DFT results

Q: What does r²SCAN give for an As_{S} center (site 2 of 2) in Cd₂Zn₂S₃Se in Fmm2, No. 42 (site fraction 1/12)?
A: The substitution energy E_sub is 2.3 eV.

Q: What does GGA-PBEsol give for a Ti_{Al} center in delafossite copper(I) aluminate in R3̄m, No. 166 (site fraction 1/16)?
A: The substitution energy E_sub is 1.3 eV.

Task: estimate the r²SCAN result for a S_{N} center (site 3 of 3) in Ti₄VC₂N₃ in R3m, No. 160 (site fraction 1/12).
Answer: substitution energy E_sub 1.8 eV

Task: estimate the r²SCAN result for Cu substituting for Si in SiO2 in P6322 (1 in 12).
Answer: substitution energy E_sub 10.9 eV

Task: estimate the WC result for a Si_{Ge} center in thortveitite-type scandium pyrogermanate (site fraction 1/6) (remark: doubtful: it includes the strain energy of another functional's geometry).
Answer: substitution energy E_sub -3.8 eV

Task: estimate the GGA-PBEsol result for Sn substituting for Si in Mg2YSi2 in P2/m (1 in 12).
Answer: substitution energy E_sub 0.5 eV

Task: estimate the SevenNet-0 (machine-learned potential) result for a Pt_{Fe} center in B2 iron monosilicide (site fraction 1/16).
Answer: substitution energy E_sub 0.7 eV

Q: What does rVV10 give for an O_{Se} center in 2H-niobium diselenide (site fraction 1/16)?
A: The substitution energy E_sub is -2.2 eV.

Q: What does r²SCAN give for a B_{Si} center (site 10 of 10) in Sn₂Si₅ in P1, No. 1 (site fraction 1/20) (remark: doubtful)?
A: The substitution energy E_sub is 0.6 eV.

Task: estimate the HSE result for a Re_{Ti} center in titanium(II) sulfide in P6̄m2, No. 187 (site fraction 1/18).
Answer: substitution energy E_sub 4.3 eV

Task: estimate the HSE result for Sn substituting for Al in ScInAlN3 in P2/m (1 in 4) (remark: doubtful: it includes the strain energy of another functional's geometry).
Answer: substitution energy E_sub 4.1 eV

Q: What does r²SCAN+SOC give for a W_{Ti} center in ScTiNi₄Al₂ in P4/mmm, No. 123 (site fraction 1/4)?
A: The substitution energy E_sub is 1.6 eV.

Task: estimate the GGA-PBEsol result for a Rh_{Mo} center (site 2 of 2) in β′-molybdic oxide in P2₁/c, No. 14 (site fraction 1/8).
Answer: substitution energy E_sub 7.6 eV

Q: What does r²SCAN give for a Rh_{Co} center in inverse Heusler Fe₂CoGe (site fraction 1/8) (remark: doubtful: it includes the strain energy of another functional's geometry)?
A: The substitution energy E_sub is -0.4 eV.

Q: What does GGA-PBEsol give for a Hf_{Nb} center in fergusonite yttrium niobate (site fraction 1/4)?
A: The substitution energy E_sub is 0.8 eV.

Q: What does r²SCAN give for a Cd_{Au} center in La₃AuGa₃Ge₂ in P31m, No. 157 (site fraction 1/6)?
A: The substitution energy E_sub is 0.9 eV.

Q: What does HSE give for a Bi_{Sn} center in HfRh₆Sn in P4/mmm, No. 123 (site fraction 1/4)?
A: The substitution energy E_sub is 0.8 eV.

Task: estimate the GGA-PBEsol result for Ni substituting for Fe in TaFe4Rh in F-43m (1 in 16).
Answer: substitution energy E_sub -0.1 eV

Task: estimate the HSE result for Pd substituting for Ti in L12 TiPt3 in Pm-3m (1 in 8).
Answer: substitution energy E_sub 3.0 eV

Task: estimate the HSE result for a Pt_{Ta} center in cubic pyrochlore calcium pyrotantalate (site fraction 1/8) (remark: doubtful: it includes the strain energy of another functional's geometry).
Answer: substitution energy E_sub 10.3 eV

Q: What does HSE give for Al substituting for Sn in SnGe2 in I41/amd (1 in 10)?
A: The substitution energy E_sub is 0.1 eV.

Q: What does r²SCAN give for a Ge_{In} center (site 3 of 4) in In₇P₆As in Imm2, No. 44 (site fraction 1/14) (remark: doubtful)?
A: The substitution energy E_sub is 1.5 eV.

Q: What does PET-OMat-S (machine-learned potential) give for a Rh_{Pb} center in pyrite-type lead(IV) oxide (site fraction 1/8)?
A: The substitution energy E_sub is 0.7 eV.

Task: estimate the HSE result for an As_{In} center in wurtzite indium(III) nitride (site fraction 1/24).
Answer: substitution energy E_sub 2.1 eV